Calculated properties

- Re₄Os₂Ir (space group P2₁/m, monoclinic): r2SCAN meta-GGA incompressibility 407 GPa
- Hg₂Be₉Te₉ (space group P3m1, trigonal), temperature: 300: r2SCAN meta-GGA isotopically pure average lattice thermal conductivity at 300 K (r2SCAN, BTE) 15.14 W/(m·K), fractional four-phonon contribution to the inverse lifetime of heat-carrying phonons at 300 K from Boltzmann transport theory at the r2SCAN level 10.9 %, phonon mean free path at which the normalized cumulative κL reaches 0.5 (BTE with r2SCAN, T = 300 K) 56.5 nm
- CuZn2GaSe4 (space group P-42m): r2SCAN meta-GGA E_form -0.7 eV atom⁻¹
- AlSb (space group F-43m): HSE06+D3 static dielectric constant κ 11 [experimental value: static permittivity = 11.2]
- SrZrTeO6 (space group P312), (0001) surface: r2SCAN meta-GGA VBM depth below vacuum 5.2 eV
- BaCu₂GeTe₄ (space group Ama2, orthorhombic): HSE06 hybrid DFT calculated energy gap 0.5 eV
- Y₃CuO₆ (space group P1̄, triclinic): r²SCAN+U calculated energy gap 1.1 eV
- Ag₂ZnSiTe₄ (space group I4̄2m, tetragonal), temperature: 300: r²SCAN+rVV10 LTC in the direction of easiest heat flow at 300 K from the phonon Boltzmann equation at the r2SCAN level 1.39 W/(m·K), isotopically pure average lattice thermal conductivity at 300 K (r2SCAN, BTE) 1.25 W/(m·K), fractional four-phonon contribution to the inverse lifetime of heat-carrying phonons at 300 K from Boltzmann transport theory at the r2SCAN level 22.2 %, phonon mean free path at which the normalized cumulative κL reaches 0.5 (BTE with r2SCAN, T = 300 K) 14.6 nm, lattice contribution to the thermal conductivity along a at 300 K (Boltzmann transport, r2SCAN functional) 1.39 W/(m·K), κL along b at 300 K (r2SCAN, phonon BTE) 1.39 W/(m·K)
- Y₂Pt₂O₇ (space group Fd3̄m, cubic), temperature: 300, grain: 50, mass of: Pt, mass: 106.4: Boltzmann equation in PET-MAD, on a structure that the potential relaxed and DFT didn't, with Pt's mass set to 106.4 relative coherence contribution to the lattice thermal conductivity at 300 K (BTE, machine-learned potential, mass of one element modified) 2.76 %, relative contribution of four-phonon processes to the scattering of heat-carrying modes at 300 K, from the Boltzmann transport equation with a machine-learned potential and one element's atomic mass modified 5.0 %, mean free path above which phonons carry half of the heat at 300 K (Boltzmann transport equation, machine-learned potential, altered mass for one element) 170.5 nm, κL along a at 300 K (MLIP + BTE, one element's mass changed) 19.16 W/(m·K), κph,b (300 K, BTE with an ML potential, modified mass for one atomic species) 19.16 W/(m·K), lattice thermal conductivity along the c axis at 300 K (BTE, machine-learning potential) with the atomic mass of one element changed 19.16 W/(m·K)
- VBO₄ (space group I4̄, tetragonal), temperature: 300: Boltzmann equation in the hybrid HSE06 mean frequency-normalised phonon linewidth at 300 K from HSE06 Boltzmann transport 14.82 %
- ZnMnSnN3 (space group C222), temperature: 300: HSE06 hybrid DFT (remark: without scattering by spins, k-mesh untested) HSE06 BTE lattice thermal conductivity κL in the best-conducting direction at 300 K 28.85 W/(m·K), average lattice thermal conductivity without isotope scattering at 300 K from the Boltzmann transport equation using HSE06 27.12 W/(m·K), HSE06 lattice thermal conductivity in the a direction at 300 K from the phonon BTE 28.85 W/(m·K), κ_lat along the b axis at 300 K from the phonon Boltzmann equation in HSE06 21.71 W/(m·K), HSE06 κph(300 K) along the crystallographic c axis from the Peierls–Boltzmann equation 27.02 W/(m·K)
- SbAsS₃ (space group P2₁, monoclinic): r²SCAN+rVV10 E_form -0.2 eV atom⁻¹
- Si₂BAsO₈ (space group P4̄, tetragonal): G0W0 from r²SCAN (with r²SCAN's spin-orbit coupling added) calculated minimum direct band gap (G0W0+SOC) 7.75 eV, calculated energy difference between the lowest direct and fundamental quasiparticle gaps (G₀W₀ including spin–orbit coupling) 0.00 eV
- YSi₃O(0001) surface (space group P3̄m1, trigonal): r2SCAN meta-GGA surface energy γ 1.0 J m⁻²
- WSe₂ (tungsten diselenide) (space group R3m, rhombohedral), carriers: holes: PBEsol, with HSE06's band energies relative contribution of acoustic modes to the resistivity of holes, to the nearest 5% 60 %, density of states effective mass m*d of holes from HSE06 bands 0.69 m0
- Ga3OCl5 (space group P-1), (010) surface: r²SCAN+rVV10 surface energy γ 0.1 J m⁻²
- SnSe₂ (tin(IV) selenide) (space group P3̄m1, trigonal), (0001) surface plane: r2SCAN meta-GGA VBM depth below vacuum 6.3 eV
- Ti7TaC8 (space group Fm-3m): r2SCAN meta-GGA crystal density 6.19 g/cm^3, energy relative to competing phases -2 meV/atom, cohesive energy 7.33 eV atom⁻¹, DOS at the Fermi level 0.17 per eV per atom
- Mg₁₂GaP₃N₄ (space group P4/mmm, tetragonal): r2SCAN meta-GGA lowest principal plasma energy 1.42 eV, middle principal plasma frequency normalised by the highest 1, fraction of incident solar radiation absorbed by a flat surface 71 %, daylight transmittance at a film thickness of 200 nm 4 %, LSPR quality factor −ε′/ε″ (λ = 555 nm) 0.00, reflectance R at λ = 555 nm 27 %
- Li₇V₂O₆F₃ (space group C2/m, monoclinic): r²SCAN+U maximum local magnetic moment 0.77 Bohr magnetons, volume magnetization μ0M 0.00 T, energetic preference for ferromagnetism over the lowest-lying alternative ordering -12 meV per magnetic atom
- Rb₄Hf₂(O₂)F₁₀ (space group Pnnm, orthorhombic): BSE on r²SCAN X-ray linear dichroism (XLD) at the oxygen K edge 17.10 Mb, energy of the first O K-edge peak below the conduction band minimum (BSE) 6.5 eV
- Y3MgO (space group Pm-3m): r2SCAN meta-GGA electron–phonon coupling constant times mean square phonon energy (r2SCAN, including any spin–orbit correction) 125 meV², ω_log (r2SCAN, with any SOC correction) 19.3 meV
- Hf₄Al₃ (space group P6/mmm, hexagonal): a learned potential, quasi-harmonic to first order, on a structure that the potential relaxed and DFT didn't mean linear thermal expansivity at 300 K calculated with a machine-learned force field (MLFF) 8.3 ppm/K, average linear CTE (300–1000 K, MLIP) 8.7 ppm/K, Grüneisen γ (300 K, ML potential) 1.49, (∂P/∂T)_V at 300 K from a machine-learned interatomic potential 3.01 MPa/K, MLIP-predicted coefficient of thermal expansion αa at 300 K 7.3 ppm/K, linear thermal expansion coefficient along the b axis at 300 K from a machine-learned potential 7.3 ppm/K
- Rb₂Mn₃S₄ (space group Ibam, orthorhombic): r²SCAN+rVV10 E_form -1.3 eV atom⁻¹
- LaOSe(001) surface (space group I4₁/acd, tetragonal): r2SCAN meta-GGA (remark: may be polar) surface energy γ 1.5 J m⁻²
- ScBe₂C₂ (space group P3̄m1, trigonal): r2SCAN meta-GGA ρ(300 K) 11 micro-ohm cm
- Gd₃O₃N (space group R3m, rhombohedral): r2SCAN meta-GGA volume 15 A^3/atom
- Li₃Al(111) surface (space group Pm3̄m, cubic): r2SCAN meta-GGA surface energy γ 0.0 J m⁻²
- Sb2S5 (space group Ama2): HSE06 hybrid DFT calculated direct band gap 1.93 eV
- LiSiS (space group P-3m1), temperature: 300: Boltzmann equation in PET-MAD, on a structure that the potential relaxed and DFT didn't orientationally averaged κph at T = 300 K from the BTE with MLIP force constants 12.02 W/(m·K), maximum directional lattice thermal conductivity κ_lat at T = 300 K (BTE with MLIP force constants) 15.72 W/(m·K), min. principal κL (300 K, BTE, MLIP) 4.64 W/(m·K), κL,max/κL,min at 300 K (MLIP, BTE) 3.39, directionally averaged lattice thermal conductivity κL of the isotopically pure crystal at 300 K from the phonon BTE with an ML potential 12.24 W/(m·K), mode-averaged relative phonon linewidth ⟨Γ/ω⟩ (MLFF + BTE, 300 K) 1.71 %
- CuNi3O4 (space group I4/mcm): r²SCAN+U+rVV10 E_form -1.1 eV atom⁻¹
- Li2MgHfNb2W3O18 (space group P3): r2SCAN meta-GGA total magnetic moment per atom 0.0 Bohr magnetons per atom